DFT results

At the r2SCAN level, Th₂CuSi₃ (P6̄m2) shows a thorium electric field gradient (V_zz) of -2.09 ×10²¹ V/m², a Th-site field-gradient asymmetry parameter of 0.00, a Th NQCC (absolute value) of 157 MHz, a frequency of the uppermost Th NQR line of 47.2 MHz, a copper electric field gradient (V_zz) of 4.34 ×10²¹ V/m² and a Cu-site field-gradient asymmetry parameter of 0.00.
At the r2SCAN level, RhZn2Al (I4/mmm) shows a plasma frequency ω_p of 5.99 eV, a √⟨v_F²⟩ of 9.21 ×10⁵ m/s, a ρλ of 13.0 ×10⁻¹⁶ Ω m², a minimum unscreened plasma frequency of 4.47 eV, an ω_p,max of 6.62 eV and a ρλ along the most favorable axis of 11.0 ×10⁻¹⁶ Ω m².
According to r2SCAN, TlYIn2O6 (R3) has a CBM effective mass of 0.27 m_e.
According to r2SCAN+rVV10, Er4Po3S4 (C2/m) has a mean atomic volume of 27 A^3/atom.
According to r2SCAN+rVV10, C₆H₁₁I₃N₂ (P1̄) has an electron density-of-states effective mass of 5.0 m_e, a N_c at room temperature of 2.8e+20 cm^-3, a spacing of the two lowest CBs of 0.00 eV, an effective hole mass of 3.7 m_e, a hole density-of-states effective mass of 6.7 m_e and a hole effective density of states (Nv) at room temperature of 4.3e+20 cm^-3.
According to r2SCAN, ZrTi₂NiPd₃As₄ (Pm) has a worst-axis ρ_0λ of 212 ×10⁻¹⁶ Ω m².
According to r2SCAN, TiW (I4/mmm) has a mean atoms-in-molecules (AIM) charge on Ti of 1.04 e and a mean atoms-in-molecules (AIM) charge on W of -1.04 e.
At the r2SCAN level, Mg₅PdAu₂ (Pbam) shows an orbital-resolved DOS at E_F for Pd 4d (eV⁻¹ per Pd atom) of 0.15 and an orbital-resolved DOS at E_F for Au 5d (eV⁻¹ per Au atom) of 0.046.
At the r2SCAN level, CsTcH₂F₈ (P1̄) shows a mean atoms-in-molecules (AIM) charge on Cs of 0.96 e, a mean atoms-in-molecules (AIM) charge on Tc of 2.73 e, a mean atoms-in-molecules (AIM) charge on H of 0.75 e and a mean atoms-in-molecules (AIM) charge on F of -0.65 e.
According to r2SCAN, Nb₃B₄ (Immm) has a mean atoms-in-molecules (AIM) charge on Nb of 1.20 e and a mean atoms-in-molecules (AIM) charge on B of -0.90 e.
At the r2SCAN level, TiVAl (P63/mmc) shows a real part ε_1 of the complex permittivity for 633 nm light of 13 and an ε″(633 nm) of 30.
At the r2SCAN level, RbBi(SeO₄)₂ (P3̄) shows a distance to the convex hull of 25 meV per atom, an atomization energy per atom of 3.66 eV per atom, a crystal density of 4.50 g cm⁻³ and an E_form (SOC) of -1.046 eV per atom.
At the r2SCAN level, Ca2Pt3GeSi4 (P-4m2) shows an orbital-resolved DOS at E_F for Ca 3d (eV⁻¹ per Ca atom) of 0.30, an orbital-resolved DOS at E_F for Pt 5d (eV⁻¹ per Pt atom) of 0.20, an orbital-resolved DOS at E_F for Ge 4s (eV⁻¹ per Ge atom) of 0.15, an orbital-resolved DOS at E_F for Ge 4p (eV⁻¹ per Ge atom) of 0.21 and an orbital-resolved DOS at E_F for Si 3p (eV⁻¹ per Si atom) of 0.37.
At the r2SCAN level, MgAg₁₂Zn₆ (R3̄) shows a worst-axis ρ_0λ of 11.6 ×10⁻¹⁶ Ω m².
At the r2SCAN level, vanadium pentoxide (V₂O₅) (Pbam) shows a ⟨V_Bader⟩(V) of 7.2 Å3 and a ⟨V_Bader⟩(O) of 15.8 Å3.
According to r2SCAN+U shifted to the HSE06 gap, Na₂TlUCl₆ (R3) has a RI (long-wavelength limit) of 1.75, an electronic part of the relative permittivity (ε_el) of 3.08, a n at 589 nm of 1.80, a birefringence in the long-wavelength limit of 0.011, an optical anisotropy Δn (589 nm) of 0.011 and an Abbe value of 20.